Computed values

SnPS3, Tl substituting for Sn (Tl_Sn) in a sheet, x_Tl = 25%
functional: WC
net spin magnetic moment per cell: 0.988 μB
largest on-site spin moment: 0.144 μB

Cu2ZnSiS4 (Pmn21), Sb substituting for Zn, 1 in 4
functional: r2SCAN+D4
net spin magnetic moment per cell: 1 μB
largest on-site spin moment: 0.314 μB

r-boron nitride, neutral H interstitial (H_i), 64-atom simulation cell
functional: r2SCAN+rVV10
net spin magnetic moment per cell: 1 μB
largest on-site spin moment: 0.049 μB

barium hydride nitride (R3m), neutral H interstitial (H_i), 28-atom simulation cell
functional: DFT-r2SCAN
remark: doubtful
net spin magnetic moment per cell: 0.012 μB
largest on-site spin moment: 0.000 μB

BeAg2SnSe4 (I-4), Bi substituting for Se (Bi_Se), 1/16 substitution
functional: r2SCAN+D3(BJ)-ATM
net spin magnetic moment per cell: 1 μB
largest on-site spin moment: 0.208 μB

fergusonite yttrium orthoniobate, vanadium substituting for Y, 1/8 substitution
functional: BLYP
net spin magnetic moment per cell: 2 μB
largest on-site spin moment: 1.825 μB

ScAl3N4 (Amm2), neutral Al-site vacancy (V_Al) (site 1 of 2), 64-atom simulation cell
functional: DFT-r2SCAN
net spin magnetic moment per cell: 3 μB
largest on-site spin moment: 0.639 μB

silver tetracyanoborate (P-43m), Ni substituting for Ag (Ni_Ag), 1/4 substitution
functional: DFT-r2SCAN
net spin magnetic moment per cell: 1 μB
largest on-site spin moment: 1.005 μB

In4Ga3P2As5 (R3m), neutral As-site vacancy (V_As) (site 1 of 5), 42-atom simulation cell
functional: r2SCAN+D3(BJ)
remark: doubtful: the moment doesn't fit the electron count, so bands are partly filled on this k-mesh
net spin magnetic moment per cell: 0.875 μB
largest on-site spin moment: 0.095 μB

Tl2CdMnF6 (Fm-3m), neutral Mn on the Tl site (Mn_Tl), 30-atom simulation cell
functional: DFT-r2SCAN
net spin magnetic moment per cell: 19.07 μB
largest on-site spin moment: 4.577 μB

indium gallium zinc oxide (R3m), Ir substituting for Ga (Ir_Ga), 1/4 substitution
functional: HLE16
net spin magnetic moment per cell: 1.999 μB

W3MoS5Te3 (P3m1), neutral S-site vacancy (V_S) (site 1 of 5), 36-atom simulation cell
functional: rVV10
remark: doubtful
net spin magnetic moment per cell: 0.118 μB
largest on-site spin moment: 0.033 μB

chalcopyrite MgSiAs2 (I-42d), Ag substituting for Si, 1 in 16
functional: DFT-PBEsol
remark: doubtful
net spin magnetic moment per cell: 0.488 μB
largest on-site spin moment: 0.037 μB

beta-tellurium(VI) oxide, Ru substituting for Te (Ru_Te), 1/8 substitution
functional: Hartree-Fock
net spin magnetic moment per cell: 2 μB
largest on-site spin moment: 2.039 μB

WAlO4 (C2/m), Sb substituting for W (Sb_W), 1/6 substitution
functional: DFT-PBEsol
remark: doubtful
net spin magnetic moment per cell: 0.450 μB
largest on-site spin moment: 0.068 μB

In2S2Te (I4_1md), As substituting for S (As_S), 1/12 substitution
functional: DFT-r2SCAN
remark: doubtful
net spin magnetic moment per cell: 0.333 μB
largest on-site spin moment: 0.121 μB